{"compound": "YAG (YAG)", "space_group": "No. 230", "system": "Rh-on-Y substitution (RhY)", "method": "HSE06 hybrid DFT", "remark": "this charge state isn't settled", "nearest-neighbor Rh-O distance (charge state +3) [Å]": 1.98, "Rh dopant offset from the lattice site at q = +3 [Å]": 0.45}
{"compound": "A-lanthanum oxide", "system": "Rh-on-La substitution (RhLa)", "method": "HSE06 hybrid DFT", "remark": "this charge state isn't settled", "nearest-neighbor Rh-O distance (charge state +6) [Å]": 1.87, "Rh dopant offset from the lattice site at q = +6 [Å]": 0.59, "nearest-neighbor Rh-O distance (charge state +5) [Å]": 1.90, "Rh dopant offset from the lattice site at q = +5 [Å]": 0.50}